DFT results

At the r2SCAN+rVV10 level, Bi(0001) on Sc2O3(110) (bixbyite structure) (remark: this method failed a lab check: a work of adhesion's change between two substrates) shows a work of separation W_sep of 0.41 J/m^2, an adhesion energy Wad (capped at twice the metal's surface energy) of 0.41 J/m^2 and a contact angle of 71 degrees.
According to r2SCAN+rVV10, the tetragonal AgGaSe2 (101)/tetragonal CdSnP2 (101) heterojunction (remark: this method missed its lab check) has a ΔEv (AgGaSe2 relative to CdSnP2) of -0.03 eV and a ΔEc (AgGaSe2 relative to CdSnP2) of -0.05 eV.
At the r2SCAN+rVV10 with HSE06 band edges level, the monoclinic HfS3 (001)/cubic YN (100) heterojunction shows a ΔEv (HfS3 relative to YN) of -1.36 eV and a ΔEc (HfS3 relative to YN) of -0.49 eV.
At the r2SCAN+rVV10 with HSE06 band edges level, the tetragonal Ca3BN3 (110)/rhombohedral AlF3 (0001) heterojunction shows a ΔEv (Ca3BN3 relative to AlF3) of 7.27 eV and a ΔEc (Ca3BN3 relative to AlF3) of -2.18 eV.
According to r2SCAN with HSE06 band edges, crystalline TaZrN2 on amorphous HfO2 with 4.5 O/nm² between them (remark: a learned potential made the glass; doubtful) has a hole Schottky barrier of 3.601 eV.
At the r2SCAN+rVV10 level, Nb2CS2 (1T polytype, 2 layers) shows a normal interface stiffness (Knn) of 80.3 GPa/nm, an interlayer shear stiffness of 20.3 GPa/nm and an interlayer gap d_gap (nucleus to nucleus) of 3.027 Å.
According to r2SCAN+rVV10 with HSE06 band edges, the half-Heusler TaRuSb (110)/t-ZrO2 (100) heterojunction has a ΔEv (TaRuSb relative to ZrO2) of 3.74 eV and a ΔEc (TaRuSb relative to ZrO2) of -0.71 eV.
At the r2SCAN+rVV10 with HSE06 band edges level, Mo (110) bonded to SnO2 (110) shows an electron Schottky barrier of -0.36 eV.
According to r2SCAN+rVV10 with dielectric-dependent hybrid r2SCAN band edges, the cubic SrTiO3 (100)/cubic Ge (100) heterojunction (remark: this method missed its lab check) has a ΔEv (SrTiO3 relative to Ge) of -3.31 eV and a ΔEc (SrTiO3 relative to Ge) of -0.21 eV.
At the r2SCAN+rVV10 level, cubic La2Hf2O7 (110) deposited on CaF2-type NiSi2 (110) (remark: this method missed its lab check) shows a static relative permittivity of the film normal to the interface of 25.0.
At the r2SCAN+rVV10 level, Sb (0001) bonded to Y2Si2O7 (110) shows a film–substrate separation of 2.73 Å.
According to r²SCAN, AlRu on a-ZrO2 (remark: a learned potential made the glass) has a workfunction of the detached gate metal of 4.162 eV and a work of adhesion Wad for rigid separation of 2.613 J/m^2.
According to r2SCAN+rVV10, CuPd (110) bonded to CaCO3 (10−14) has a film–substrate separation of 2.32 Å.
At the r2SCAN+rVV10 level, CsCl-type HoRh (110) deposited on orthorhombic InBr (010) shows a shortest interatomic distance across the interface of 2.58 Å and an interface dipole barrier of 0.46 eV.
At the r2SCAN with HSE06 band edges level, Hf5Si3 on Si (100), with interfacial Cl (remark: this method failed its lab check) shows an electron Schottky barrier of 0.28 eV and a hole Schottky barrier of 0.84 eV.
According to r2SCAN+rVV10, the MgPSe3/SnSe2 vdW heterojunction has an interface binding energy of 12.09 meV Å⁻², an interfacial distance of 3.582 Å and an interfacial dipole step ΔV of -0.064 eV.
At the r2SCAN+rVV10 level, Fd-3m PrMg2(100) on P-4m2 AlGaAs2(001) [zincblende (100)] shows a shortest interatomic distance across the interface of 2.56 Å and an interface dipole barrier of -1.23 eV.
According to r2SCAN+rVV10, cubic ThN (110) deposited on cubic In2O3 (110) (remark: this method failed a lab check: work of separation) has a work of separation W_sep of 3.60 J/m^2.
According to r2SCAN+rVV10 with HSE06 band edges, CuPd (110) bonded to AlN (10−10) has an electron Schottky barrier of 3.46 eV.
At the r2SCAN+rVV10 level, R3m GeTe(11-20) on I41/amd ZrSiO4(100) shows a work of separation W_sep of 0.70 J/m^2, a shortest interatomic distance across the interface of 2.03 Å and an interface dipole barrier of 0.12 eV.
According to r2SCAN+rVV10 with HSE06 band edges, the cubic LiBr (100)/hexagonal YCuO2 (10-10) heterojunction has a ΔEv (LiBr relative to YCuO2) of -1.40 eV and a ΔEc (LiBr relative to YCuO2) of 0.80 eV.
At the r2SCAN with HSE06 band edges level, PdGe on 3C-SiC (100) (remark: this method failed its lab check) shows an electron Schottky barrier of 0.62 eV and a hole Schottky barrier of 1.60 eV.
At the r2SCAN+rVV10 level, Cu3Au (111) bonded to Si2N2O (110) (remark: this method failed its lab check) shows a work of separation W_sep of 1.71 J/m^2, an adhesion energy Wad (capped at twice the metal's surface energy) of 1.71 J/m^2 and a contact angle of 87 degrees.
At the r2SCAN+rVV10 with HSE06 band edges level, the cubic GeTe (110)/cubic BAs (110) heterojunction shows a ΔEv (GeTe relative to BAs) of 0.22 eV and a ΔEc (GeTe relative to BAs) of -1.26 eV.